First-principles data

DD-PBE0 on HSE06 geometries predicts that a sulfur–vacancy defect pair (S<sub>N</sub>–Va<sub>Al</sub>) in 2H-AlN (charge +1, spin 3/2, about Cs symmetry, nucleus: Al with 4 N at 1.88 to 1.90 Å, 1.9 Å from the atom with the most spin, mean of 2 alike) (remark: the ground state is unsure) has a quadrupole coupling eQVzz/h of ²⁷Al of 4.54 MHz and a net spin on the atom (in its Voronoi cell) of 0.003 electrons.